r²SCAN run on amorphous InGaZnO4 of low density (5.24 g/cm³), O atom (neighbours Ga at 1.86 Å (which has 4 O), Ga at 1.87 Å (4 O), In at 2.23 Å (5 O)), defect-free, quenched sample 3 (remark: not checked against measurements; a learned potential made the glass) finished: initial-state O 1s core-level shift (CLS) from the mean O binding energy in the defect-free film = 0.51 eV
r²SCAN+rVV10 run on SrRuO3/t-PbTiO3 (P4mm)/SrRuO3 (001) junction with RuO2-terminated electrodes at zero bias (short circuit), 17 cation planes thick, ending in PbO, cubic perovskite SrRuO3 strained to fit the film, abrupt single-domain model, with Ba in place of all the outermost cations at its top interface, polarized away from the top interface, planes counted from the interface that the polarization points away from (remark: not checked against measurements) finished: avg. cation Bader charge, cation plane no. 1 = 1.57 e, avg. cation Bader charge, cation plane no. 2 = 2.28 e, avg. cation Bader charge, cation plane no. 3 = 1.44 e, avg. cation Bader charge, cation plane no. 4 = 2.31 e, avg. cation Bader charge, cation plane no. 5 = 1.44 e, avg. cation Bader charge, cation plane no. 6 = 2.31 e
r²SCAN+rVV10 run on SiH4 on amorphous SiO2 with 4.1 Si-CH3 groups/nm², intact molecule, surface coverage 0.69 nm^-2 (remark: one small patch, and a learned potential made the glass) finished: d_min(Si_ads···O_surf), nonbonded = 3.34 Å, maximum adsorption-induced Si–H bond length change = 0.003 Å
scalar-relativistic r²SCAN run on isolated system of one neutral nickel atom and one neutral strontium atom, projectile: Sr, target: Ni at rest, energy: lab frame, scattering: classical, potential: repulsive part, state: lowest found (remark: not checked against measurements) finished: nuclear contribution to the stopping cross section at 249 eV = 440 eV Å², nuclear contribution to the stopping cross section at 748 eV = 847 eV Å², nuclear contribution to the stopping cross section at 2493 eV = 1620 eV Å², nuclear contribution to the stopping cross section at 7479 eV = 2530 eV Å²